Computed values

Compound, Space group, Case, Functional, Result
hexagonal Rh2Zr3, P63mc, -, DFT-r2SCAN, formation energy from the elements -0.64 eV atom⁻¹
orthorhombic TcSiP, Cmc21, -, DFT-r2SCAN, theoretical density 6.07 g/cm³; energy relative to competing phases 42 meV atom⁻¹; E_coh 5.29 eV atom⁻¹
trigonal PbInHg, P3m1, -, DFT-r2SCAN, theoretical density 10.34 g/cm³; energy relative to competing phases 27 meV atom⁻¹; E_coh 1.88 eV atom⁻¹; total density of states (TDOS) at EF 0.40 per eV per atom
trigonal CdZnC2O6, P-3, -, DFT-r2SCAN, theoretical density 4.76 g/cm³; E_coh 5.02 eV atom⁻¹
trigonal InTl3Ca2, P-3m1, -, DFT-r2SCAN, planar-surface αs 25 %; localized surface plasmon resonance quality factor −ε1/ε2 at 250 nm 1.19; reflectivity at 250 nm 60 %; visible light transmittance of a film 10 nm thick 30 %
rhombohedral Lu2CBr2, R-3m, -, r²SCAN+rVV10, average volume per atom 21.9 Å³ per atom
rhombohedral Be4ZnSe5, R3m, -, DFT-r2SCAN, average volume per atom 18.3 Å³ per atom
monoclinic TiCa2GeO6, P21/c, -, DFT-r2SCAN, total (electronic + ionic) dielectric constant 79.2
hexagonal Mo3LiSe3, P63/m, -, DFT-r2SCAN, magnetic moment per atom 0.00 μ_B/atom
trigonal Mg2CaN2, P-3m1, -, DD-RSH-CAM, calculated difference between the lowest direct and fundamental band gaps (E_dir − Eg) in DD-RSH-CAM 0.00 eV
CaNH, R3m, "gap: HSE06, wavelength: 589, thickness: 500", "an independent-particle absorption spectrum (r²SCAN, shifted to HSE06's gap)", Abbe value 21.5
cubic PdH, Fm-3m, -, "a learned potential, harmonic, on a structure that the potential relaxed and DFT didn't", "lowest zone-center optical phonon frequency (MLIP, imaginary shown as negative) 233 cm^-1; highest Γ-point phonon frequency without LO-TO splitting (machine-learning potential) 233 cm^-1; lowest cell-doubling zone-boundary phonon frequency (MLIP, imaginary modes shown as negative) 88 cm^-1; most negative phonon frequency (MLIP, 0 if no imaginary modes) 0 cm^-1; MLIP maximum phonon frequency 699 cm^-1; mean phonon frequency ⟨ω⟩ (MLIP) 241 cm^-1"
hexagonal Pd2As, -, -, DFT-r2SCAN, planar-surface αs 41 %; localized surface plasmon resonance quality factor −ε1/ε2 at 633 nm 0.30; reflectivity at 633 nm 60 %; visible light transmittance of a film 10 nm thick 25 %; 633 nm reflectivity contrast between light polarizations 8 points; ratio of the second-largest to the largest principal plasma energy 1
tetragonal TlCdRaH, P4/nmm, -, rev-vdW-DF2, formation energy from the elements -0.29 eV atom⁻¹
rhombohedral ordered HfSe0.5S1.5, R-3m, -, DFT-HSE06, calculated band gap 1.38 eV
monoclinic YO2H2Br, P21/m, -, rev-vdW-DF2, formation energy from the elements -2.10 eV atom⁻¹